Simulation summary

[GGA-PBEsol] Sn3Ge (space group P-4m2), under -1.6% of biaxial strain in the (001) plane: density of states within about 0.4 eV of the Fermi level = 0.098 states/eV per atom
[GGA-PBEsol] palladium(II) selenide (PdSe) (space group P-3m1): density of states within about 0.4 eV of the Fermi level = 0.526 states/eV per atom
[DFT-LDA] Zr2HfCN2 (space group P3m1), phosphorus incorporated on the nitrogen sublattice (next to 3 Hf and 3 Zr), 25% P: density of states within about 0.4 eV of the Fermi level = 0.290 states/eV per atom
[GGA-PBE] Al2NiPt (space group Pmn21): density of states within about 0.4 eV of the Fermi level = 0.363 states/eV per atom
[r²SCAN] Ru2WZr3Si3 (space group Amm2), hafnium incorporated on the zirconium sublattice (site 1 of 2), 16.7% Hf: density of states within about 0.4 eV of the Fermi level = 0.340 states/eV per atom
[GGA-PBE] NiPtSi2 (space group Pmc21): density of states within about 0.4 eV of the Fermi level = 0.266 states/eV per atom
[GGA-PBE] ReWO6 (space group P4/mmm): density of states within about 0.4 eV of the Fermi level = 0.172 states/eV per atom
[GGA-PBE] Ti4CN (space group Cmmm): density of states within about 0.4 eV of the Fermi level = 0.553 states/eV per atom
[r²SCAN] PdNiSi2 (space group Pmn21), Fe substituting for Pd, 1 in 8: density of states within about 0.4 eV of the Fermi level = 0.271 states/eV per atom
[revPBE] W3Ti2CN4 (space group P3m1): density of states within about 0.4 eV of the Fermi level = 0.377 states/eV per atom
[optB88-vdW] silicon carbide (SiC) (space group P63/mmc) (remark: doubtful): density of states within about 0.4 eV of the Fermi level = 0.097 states/eV per atom
[GGA-PBEsol] ZrNbO4 (space group P-4m2), neutral zirconium interstitial, 24-atom cell (remark: doubtful): density of states within about 0.4 eV of the Fermi level = 0.421 states/eV per atom